DFT results

With harmonic transition-state theory on RPBE//rev-vdW-DF2, we obtain for the reaction CH3CH(CH3)OH* → CH3CH(CH3)O* + H* on Rh(111) precovered with 1.3 hfac per nm² (1.57 nm² cell, hfac: hexafluoroacetylacetonate) (remark: the barrier may be too high, as the path starts above the reactants' lowest state; may be too fast, as any rise to the separated fragments isn't counted) a log10 of the forward rate constant in s⁻¹ at 200 °C of 3.2, a log10 of the forward rate constant in s⁻¹ at 300 °C of 5.0 and a log10 of the forward rate constant in s⁻¹ at 400 °C of 6.3.

Calculations on the reaction Ru(dmpd)2* → Ru(CH3C(CH)CHC(CH2)CH3)(dmpd)* + H* on Ru(0001) precovered with 3.8 NH per nm² (1.59 nm² cell, dmpd: 2,4-dimethylpentadienyl) with harmonic transition-state theory on optB88-vdW//rev-vdW-DF2 (remark: the same calculation in rev-vdW-DF2 missed its lab check on clean surfaces' barriers; may be too fast, as any rise to the separated fragments isn't counted) yield a log10 of the forward rate constant in s⁻¹ at 200 °C of 12.6, a log10 of the forward rate constant in s⁻¹ at 300 °C of 12.8 and a log10 of the forward rate constant in s⁻¹ at 400 °C of 13.0.

With harmonic transition-state theory on optB88-vdW//rev-vdW-DF2, we obtain for the reaction Ir(Me-amd)(CO)2* → Ir(CO)2* + Me-amd* on Ir(111) precovered with 7.4 Si per nm² (1.61 nm² cell, Me-amd: N,N'-dimethylacetamidinate) (remark: the same calculation in rev-vdW-DF2 missed its lab check on clean surfaces' barriers; the surface itself rearranges; the barrier may be far too high, as the path may not begin at the reactant's lowest pose; the path may rise further; only an estimate, as no saddle converged; may be too fast, as any rise to the separated fragments isn't counted) a log10 of the forward rate constant in s⁻¹ at 200 °C of -1.1, a log10 of the forward rate constant in s⁻¹ at 300 °C of 1.5 and a log10 of the forward rate constant in s⁻¹ at 400 °C of 3.3.